First-principles data

r²SCAN+rVV10 run on S-substitutional Pd in freestanding ML 2H-MoS₂ (remark: not checked against measurements) finished: formation energy when neutral (from fcc Pd and α-S) = 2.84 eV
r²SCAN+rVV10 run on interstitial Si inside the layer in free-standing monolayer MoSi2N4 (remark: the same atoms are lower as another defect; not checked against measurements) finished: formation energy when neutral (from diamond-structure Si) = 7.55 eV
r²SCAN+rVV10 run on hafnium adatom on a free-standing trigonal-prismatic (2H) MoSe₂ monolayer (remark: the same atoms are lower as another defect; not checked against measurements) finished: formation energy when neutral (from hcp Hf) = 4.23 eV
r²SCAN+rVV10 run on vanadium on W's site in free-standing monolayer 2H-WS2 (remark: not checked against measurements) finished: formation energy when neutral (from bcc V and bcc W) = -0.05 eV
rev-vdW-DF2 run on Hf_Zr point defect in suspended monolayer 1T-ZrSe₂ (remark: not checked against measurements) finished: formation energy when neutral (from hcp Hf and hcp Zr) = 0.07 eV
rev-vdW-DF2 run on copper on the nitrogen site in freestanding monolayer h-BN (remark: not checked against measurements) finished: formation energy when neutral (from fcc Cu and N2 gas) = 8.43 eV
r²SCAN+rVV10 run on an adatom of Sb on free-standing monolayer 2H-MoTe2 (remark: not checked against measurements) finished: formation energy when neutral (from solid Sb) = 2.39 eV
HSE06 hybrid DFT run on vacancy of Hf beside a vacancy of S in free-standing monolayer 1T-HfS2 (remark: not checked against measurements) finished: formation energy when neutral (from hcp Hf and α-S) = 8.42 eV, formation energy when neutral (Hf-rich) = 5.76 eV, formation energy when neutral (S-rich) = 3.10 eV
r²SCAN+rVV10 run on extra Se atom at an interstitial site inside free-standing monolayer InSe (remark: not checked against measurements) finished: formation energy when neutral (from solid Se) = 0.04 eV, formation energy when neutral (In-rich) = 1.24 eV, formation energy when neutral (Se-rich) = 0.04 eV
HSE06 hybrid DFT run on vacancy–substitutional complex V_Se–Fe_W in a freestanding 2H-WSe₂ sheet (remark: a hybrid suits the metal reservoir poorly; a lower bound, as the guest's own compounds aren't counted; not checked against measurements) finished: formation energy when neutral (W-rich, with Fe from bcc Fe) = 3.72 eV, formation energy when neutral (Se-rich, with Fe from bcc Fe) = 2.74 eV
rev-vdW-DF2 run on 1T-HfSe₂ (monolayer, free-standing), defect: Cl adatom (remark: depends on the cell's size; not checked against measurements) finished: formation energy when neutral (from Cl2 gas) = -0.25 eV
rev-vdW-DF2 run on Mg on Sn's site in free-standing monolayer 1T-SnSe2 (remark: a lower bound, as the guest's own compounds aren't counted; not checked against measurements) finished: formation energy when neutral (Sn-rich, with Mg from hcp Mg) = -0.44 eV, formation energy when neutral (Se-rich, with Mg from hcp Mg) = -1.25 eV
rev-vdW-DF2 run on C on S's site in free-standing monolayer SnS (puckered) (remark: not checked against measurements) finished: formation energy when neutral (from graphite and α-S) = 4.54 eV
HSE06 hybrid DFT run on Zn-for-Ga substitution in a freestanding monolayer of GaTe (remark: not checked against measurements) finished: formation energy when neutral (from hcp Zn and solid Ga) = 0.81 eV